r2SCAN+rVV10 gives the reaction OctSH → C8H17S* + H* (by S-H scission, on the surface's metal atoms; OctSH = 1-octanethiol) on bare (100) face of TiN (1.78 nm² supercell) (remark: a structure isn't fully relaxed; crowded by its periodic images) a Bader charge of the reacting S atom at the transition state of -0.34 e and a Bader charge of the reacting H atom at the transition state of -0.20 e. r2SCAN with HSE06 band edges gives B on Si's site in 3C-SiC [F-43m] (in the growth that favours it most, with chemical potentials relative to the elements of -0.16 eV for B and -0.59 eV for Si) (remark: not checked against measurements) a formation energy with Fermi level at valence band top (charge -1) of 3.03 eV and a formation energy with Fermi level in mid gap of 1.92 eV. r2SCAN gives an O atom (bonded to 1 In and 2 Zn; 2.68 Å from the defect) at an O vacancy holding two H (charge 0; as two H on metals; the missing O was bonded to 1 In, 1 Ga and 1 Zn; nearest metals Ga at 1.7 Å, Zn at 1.8 Å, In at 2.7 Å, Zn at 2.8 Å and In at 3.5 Å) in low-density a-InGaZnO4 model with ρ = 5.24 g·cm⁻³ (remark: not checked against measurements; a learned potential made the glass; with the core hole its sign may differ) an initial-state O 1s binding-energy shift (relative to its element's mean in the defect-free film) of -0.60 eV and an initial-state O 1s binding-energy shift (relative to the same atom without the defect) of -0.15 eV. ωB97M-V//r2SCAN+rVV10 predicts that MoO2Cl2 adsorbed on a full inhibitor layer of methanesulfonic acid (bound by MeSO3H + OH* → CH3SO3* + H2O; 3.6 per nm²), less one molecule per cell, on a-Al2O3 with an OH site density of 7.2 sites/nm² (1.11 nm² supercell) (remark: not checked against measurements; includes a rearrangement of the surface; one patch of a glass that a learned potential made; the slab has a lower form) has a molecular adsorption energy (negative if bound) of -1.23 eV. r2SCAN on r2SCAN+rVV10 geometries predicts that a C atom (bonded to 3 H and Si; C-Si 1.88 Å; one of 4 alike) of gaseous (bis(trimethylsilyl)amido)diethylindium (InEt2(hmds)) (isolated molecule) has a Bader charge of C (ground state) of -0.66 e and a Bader charge of C (with the core hole, counting its charge) of -1.36 e. ωB97M-V//ωB97X-D3(BJ) predicts that the gas-phase dissociation NiCl2(cod)⁺ (rearranged) → NiCl2⁺ + cod (cod: 1,5-cyclooctadiene) (remark: not checked against measurements; spin-contaminated; a ground state's spin is unsure) has a dissociation energy at 0 K of 4.18 eV. ωB97X-D3(BJ) predicts that gaseous HfF(OH)2⁻ (singlet, anion of: fluorodihydroxohafnium) has a zero-point energy of 0.670 eV, a lowest harmonic wavenumber of 78 cm-1 and a highest harmonic wavenumber of 3770 cm-1. r2SCAN+rVV10 gives w-Al0.67Sc0.33N:B with B at 4.17% of cation sites (zero stress, single Al30Sc16B2N48 SQS, monodomain state) (remark: this method missed its lab check) a piezoelectric constant d33 of 25.6 pm/V, a piezoelectric constant d31 of -9.3 pm/V, a piezoelectric constant d15 of -2.2 pm/V and a piezoelectric constant d33,f of a clamped film (along c) of 13.70 pm/V. scalar-relativistic r2SCAN predicts that the V–Cu pair (neutral atoms, isolated) (lowest-energy electronic state found) has an energy of the next electron configuration found above the lowest (1.6 Å apart) of 0.06 eV, an energy of the next electron configuration found above the lowest (1.8 Å apart) of 0.12 eV and an energy of the next electron configuration found above the lowest (2 Å apart) of 0.13 eV. r2SCAN+rVV10 gives the etch step *CoCl2 + *Cl → CoCl3(g) (the Co is an adatom, and takes Cl from the terrace) on Co(0001) with 7.1 Cl per nm² on its terrace (0.84 nm² cell) a Bader charge of the reacting Cl atom at the transition state of -0.53 e. harmonic transition-state theory on optB88-vdW//rev-vdW-DF2 gives the bond scission of adsorbed CHCO that gives CHC* and O* on ruthenium (10-11) (remark: the same calculation in rev-vdW-DF2 missed its lab check on barriers) a log10 of the forward rate constant in s⁻¹ (200 °C) of 5.4, a log10 of the forward rate constant in s⁻¹ (300 °C) of 6.7, a log10 of the forward rate constant in s⁻¹ (400 °C) of 7.7 and a log10 of the backward rate constant in s⁻¹ (300 °C, per site at unit coverages) of -1.6. r2SCAN predicts that V_Hf-V_Al divacancy in HfAl [Cmcm, no. 63] (remark: this method missed its lab check on diffusion in compounds) has an effective formation energy (stoichiometric crystal at 300 °C) of 4.64 eV. ωB97M-V/SMD//B3LYP-D4 gives the aqueous [Si(OH)3(SiH2BH3)]⁻ → [SiH3(BH3)]⁻ conversion by HF with release of SiF(OH)3 (1 M undissociated species in pure water, implicit solvent only) (remark: ωB97M-V favors borates' fluorination far too much, to judge by measurements; the continuum hydrates HF too weakly; continuum solvation is poor at so high a charge) a Gibbs energy of reaction at 25 °C of -159.8 kJ/mol and an electronic energy of reaction of -147.6 kJ/mol. RPBE gives an isolated Cu adatom on Ta(110) with 25% W in the top layer (remark: the same calculation in r2SCAN+rVV10 missed its lab check on metal adatoms; the added element's arrangement is assumed) an adsorption energy from the free atom (negative if bound) of -3.267 eV. r2SCAN+rVV10 predicts that Cu2 adsorbed on the α-cristobalite SiO2(101) surface with 4.9 Si-H groups per nm² (lowest-energy flat-lying configuration) has a shortest Cu-Cu distance within the cluster of 2.23 Å, a shortest distance to a surface H atom of 1.59 Å, a net Bader charge on the cluster of -0.03 e, a net Hirshfeld spin moment on the cluster of 0.0 μB and an adhesion energy against the free cluster frozen in this shape (positive if bound) of 1.10 eV. r2SCAN+rVV10 gives a single Cu adatom on bare RuAl(110) (remark: this method missed its lab check on metal adatoms; the program warned about an electronic state; the slab's magnetism may be an artefact) an adsorption energy from the free atom (negative if bound) of -3.475 eV. B2GP-PLYP-D3(BJ)//ωB97X-D3(BJ) gives the gas-phase dissociative ionization e⁻ + BH(NHMe)2 → B(NHMe)2 + H⁺ + 2 e⁻ (remark: not checked against measurements) a thermochemical threshold energy at 0 K of 18.09 eV. transition-state theory on PBEsol with r2SCAN+rVV10's prefactor predicts that a silver adatom on aluminum (111) (remark: the same calculation in r2SCAN+rVV10 missed its lab check on barriers; only a scale, as the barrier is under 3 kT) has a rate per path of hopping in the easiest direction (25 °C) of 1e+11 s⁻¹, a rate per path of hopping in the easiest direction (100 °C) of 1.7e+11 s⁻¹, a rate per path of hopping in the easiest direction (250 °C) of 3.2e+11 s⁻¹ and a rate per path of hopping in the easiest direction (400 °C) of 4.4e+11 s⁻¹. RPBE//rev-vdW-DF2 predicts that CH3C(CH2)O adsorbed on Mo(110) (remark: the same calculation in rev-vdW-DF2 missed its lab check) has a formation energy (against CH4(g), H2O(g) and H2(g)) of 2.51 eV. LAK on r2SCAN+rVV10 geometries predicts that 2H-phase WS2 (P63/mmc) with 3.12% Nb-for-W substitution (dopant concentration 5.7×10²⁰ cm⁻³) (periodically doped bulk layered solid, neutral dopants, cell held at the pristine r2SCAN+rVV10 size and shape, no spin-orbit interaction) (remark: the same calculation in HSE06 missed its lab check) has an optical effective mass of the holes of 0.758 m_e and a unscreened plasma energy of 1.02 eV. r2SCAN-D4//rev-vdW-DF2 predicts that solid Co(C8H12P)(C8H12) (C8H12P has SMILES Cc1[p-]c(C)c(C)c1C, C8H12 has SMILES CC1=C(C)C(C)=C1C) (molecular crystal, space group P21/c, Z = 4 in the primitive cell) (remark: the same calculation in rev-vdW-DF2 missed its lab check on differences between like compounds) has a static sublimation energy (no vibrations) of 99.0 kJ/mol, a sublimation enthalpy at 298 K (estimated as the static energy minus 2RT) of 94.1 kJ/mol and a D4 dispersion part of the static sublimation energy of 64.7 kJ/mol. r2SCAN-D4//ωB97X-D3(BJ) gives gaseous CF3O (name: trifluoromethoxy radical) (remark: not checked against measurements) a vertical ionization energy of 13.29 eV, a vertical electron affinity of 3.31 eV and an anion vertical detachment energy of 5.18 eV. PBEsol gives the band of the symmetric Hf-N stretch of N bonded to two C and Hf (mixed with the rock of CH3 bonded to N; one mode per cell) at the reacting site after the step Si-H* + Hf(NMe2)4 → Si-Hf(NMe2)3* + HNMe2 on H/Si0.5Ge0.5(100)-(2×1) with two H per dimer (one on each atom) (cell area 1.2 nm²) (remark: one random arrangement of the alloy; the product may have lower forms) a harmonic wavenumber of 521 cm-1. harmonic transition-state theory on optB88-vdW//rev-vdW-DF2 predicts that the reaction CHNH2* → NH2* + CH* on Si-terminated MnP-type RhSi(011) (axes b < a < c) (remark: the same calculation in rev-vdW-DF2 missed its lab check on barriers) has a log10 of the forward rate constant in s⁻¹ (200 °C) of 3.6, a log10 of the forward rate constant in s⁻¹ (300 °C) of 5.1, a log10 of the forward rate constant in s⁻¹ (400 °C) of 6.2 and a log10 of the backward rate constant in s⁻¹ (300 °C, per site at unit coverages) of 3.9. r2SCAN+rVV10 gives the (010) surface of non-polar orthorhombic (Pbcn) HfO2 (with water at a chemical potential of -1.5 eV from a free molecule's energy at 0 K, lowest termination found) (remark: not checked against measurements) a surface energy of 1.74 J/m² and a water coverage of 0 H2O per nm². HSE06 on r2SCAN geometries predicts that an O atom (bonded to 1 In, 1 Ga and 1 Zn; 3.32 Å from the defect) at an O vacancy holding one H (charge -1; as H on metal; the missing O was bonded to 2 In and 1 Ga; nearest metals Ga at 1.7 Å, In at 2.1 Å, Zn at 2.7 Å, In at 3.4 Å and Zn at 3.5 Å) in In-Ga-Zn oxide (amorphous, 4:2:3 metal atomic ratio) (remark: such values missed their lab check; a learned potential made the glass; it may ionize in a larger cell; metals trap two of the electrons, and in HSE06 such forms are almost never as stable as charge +1; includes a lasting rearrangement of the glass) has a quadrupole coupling C_Q of ¹⁷O of 6.68 MHz. transition-state theory on HSE06-D3(BJ)//r2SCAN+rVV10 gives the reaction H* + H* → H2(g) (recombinative desorption) at the two atoms of one dimer (Si-H and Si-H) on H-covered Si(001)-2×1, with one Sb atom in the nearest like top site that isn't bonded to the site (Sb without H, 2.36 nm² supercell) (remark: r2SCAN+rVV10 missed its lab check on barriers) a log10 of the rate constant of crossing the barrier in s⁻¹ (400 °C) of -5.9, a log10 of the rate constant of crossing the barrier in s⁻¹ (600 °C) of -1.4, a log10 of the rate constant of crossing the barrier in s⁻¹ (800 °C) of 1.3 and a log10 of the rate constant of crossing the barrier in s⁻¹ (1000 °C) of 3.3. LDA on r2SCAN+rVV10 geometries predicts that a free-standing α-Ga2O3(11-20) slab (corundum, R-3c) with 6 cation layers (indexed with a = 5.0 Å, b = 5.0 Å, c = 13.4 Å, coverage of 2 HF per 39 Å² on each surface) (remark: not checked against measurements) has a surface energy (mean of both faces, relative to the crystal and free HF at 0 K) of -0.1 J/m2, an energy relative to the bulk β (C2/m) phase and free HF at 0 K of -26.7 meV per cation, an energy of the crystal that it was cut from relative to the bulk β (C2/m) phase of -6.1 meV per cation and an energy change from the bare film (per HF taken up, negative if favorable) of -2.251 eV. ωB97M-V//ωB97X-D3(BJ) predicts that gaseous SI2 (name: sulfur diiodide) has a I 5p share of the extra electron's orbital in the relaxed anion of 53 %, a S 3p share of the extra electron's orbital in the relaxed anion of 43 % and a root-mean-square radius of the extra electron's orbital in the relaxed anion of 2.3 Å. HSE06 predicts that Al_Sn defect in a free-standing 1T-SnS2 monolayer (remark: such sites, shapes and spins missed their lab check) has a net spin moment (charge 0) of 1 μB, a distance from the Al atom to its nearest neighbour, S (charge 0) of 2.37 Å, a Bader charge of the Al atom (charge 0) of 2.35 e, a net spin moment (charge -1) of 0.0 μB, a distance from the Al atom to its nearest neighbour, S (charge -1) of 2.47 Å and a Bader charge of the Al atom (charge -1) of 2.34 e. rev-vdW-DF2 predicts that the reaction SiH2CH2CHCH2* → SiHCH2CHCH2* + H* on Co/Si-terminated CoSi(100) (remark: not checked against measurements) has a reaction energy (each species adsorbed separately) of 0.25 eV. rev-vdW-DF2//r2SCAN+rVV10 predicts that the reaction Ru(tmm)(CO)3 → C7H5O3Ru* + H* (by C-H scission; Ru(tmm)(CO)3 = tricarbonyl(trimethylenemethane)ruthenium) at a full inhibitor layer of trimethoxy(propyl)silane (bound by Si(nPr)(OMe)3 → SiC6H15O3* + ½ H2; 1.8 per nm²) on bare Pt(111) (1.67 nm² cell) (remark: not checked against measurements) has a reaction energy (from the separated reactants to the adsorbed products) of 0.37 eV.